According to r²SCAN, Mg3Cd5C4 [P-43m] (remark: doubtful: the cell and its end members may not have kept one structure) has an excess enthalpy over a mechanical mixture of Fm-3m Mg2C and Fm-3m Cd2C of -16.49 meV per atom.
At the HISS level, ordered Mg1.25Cd0.75C [P-43m, #215] (remark: doubtful: the cell and its end members may not have kept one structure) shows an excess enthalpy over a mechanical mixture of Fm-3m Mg2C and Fm-3m Cd2C of -32.82 meV per atom.